Computed values

crystal  space group  system  theory  result
AgPb (110)  Pm-3m, #221  12.9 Å film  DFT-PBEsol  density of states within about 0.2 eV of the Fermi energy 0.407 states/eV per atom
TaTi2Se6  -  P-on-Se substitution (P_Se) (next to 3 Ti) in a sheet, 5.56% P  DFT-r2SCAN  density of states within about 0.4 eV of the Fermi energy 0.380 states/eV per atom
LiRhAl2  Fm-3m  (110) surface, 12.7 Å film  DFT-r2SCAN  E_vac − EF 4.31 eV
Si2GeSn (010)  Cm, #8  7.7 Å film  DFT-PBEsol  average nearest-neighbor distance 2.504 Å; z_max − z_min of the slab's atomic positions 5.351 Å; closest atom–atom distance 2.375 Å